DFT-r2SCAN run on Ca3Mg3Ga8 [Immm] finished: average imaginary part of the interband relative permittivity (800–2500 nm) = 28
r2SCAN+rVV10 run on C12H12Na2O14Rb2 [P-1] finished: mean Bader effective charge Q_B of Rb = 0.90 e, mean Bader effective charge Q_B of Na = 0.90 e, mean Bader effective charge Q_B of H = 0.25 e, mean Bader effective charge Q_B of C = 0.94 e, mean Bader effective charge Q_B of O = -1.27 e
DFT-r2SCAN run on Co3CrS4 [P-43m] finished: asymptotic Curie temperature = -1070 K
r2SCAN+U run on CaV(AsO4)2 [C2/m] finished: volume = 12.8 Å^3/atom
r2SCAN+rVV10 run on CH4MoN2O4 [P2/c] finished: formation energy from the elements = -1.09 eV per atom
DFT-r2SCAN run on NbVCr [Imma] finished: ε_2 at 3 eV excluding the intraband (Drude) term = 21, ε_2 at 5 eV excluding the intraband (Drude) term = 13
DFT-r2SCAN run on CsNpV2O8 [C2/m] finished: hole effective mass along [010] = 1.9 m0, hole eff. mass (a direction) = 6.8 m0
DFT-r2SCAN run on NiPSe [P213] finished: V_zz(Ni) = -1.78 ×10²¹ V/m², η of the EFG at Ni = 0.00, magnitude of the Ni quadrupole coupling constant = 6.97 MHz, maximum nickel nuclear quadrupole resonance (NQR) frequency = 3.48 MHz, V_zz(P) = 7.14 ×10²¹ V/m², η of the EFG at P = 0.00
DFT-r2SCAN run on ZnO [R3m] finished: energy separation between the two highest valence bands = 0.00 eV
DFT-r2SCAN run on Na2GaBS4 [I-4] finished: m* of holes parallel to the (001) plane = 0.98 m0, hole effective mass along the c axis = 0.45 m0
DFT-r2SCAN run on ScZrPt2Sn2 [R3m] finished: DOS(E_F) = 0.53 per eV per atom
DFT-r2SCAN run on Y6Ni13Al4 [Im-3m] finished: V_zz(Y) = 3.37 ×10²¹ V/m², η of the EFG at Y = 0.00, V_zz(Al) = 3.44 ×10²¹ V/m², η of the EFG at Al = 0.00, magnitude of the Al quadrupole coupling constant = 12.2 MHz, maximum aluminum nuclear quadrupole resonance (NQR) frequency = 3.66 MHz